Simulation summary

## CdI2-type hafnium diselenide
PET-OMat-S+D3(BJ) (machine-learned potential) results
V/N: 24 A^3/atom

## GaSbBN3 [P3m1]
PET-OMAD-S (machine-learned potential) results
remark: without LO-TO splitting
top zone-centre optical mode: 962 cm^-1

## VTa₃O₁₀ [No. 6], under an applied pressure of 2 GPa
DFT (PBEsol) results
calculated smallest direct gap: 1.107 eV

## Sn₃CuZr₅ [No. 193]
DFT (PBEsol) results
V/N: 21 A^3/atom

## Ga₂AuLi [No. 225]
SevenNet-0 (machine-learned potential) results
V/N: 16 A^3/atom

## HfTaGe2Si2 [C2]
MACE-MPA-0 (machine-learned potential) results
lowest zone-centre optic mode frequency (negative when imaginary): 94.73 cm^-1

## NiPtFe₆ [No. 123]
WC results
total magnetic moment per atom: 2.1 μB per atom

## InTi₆Sb [No. 187], under an applied pressure of 7.5 GPa
MACE-MPA-0 (machine-learned potential) results
V/N: 17 A^3/atom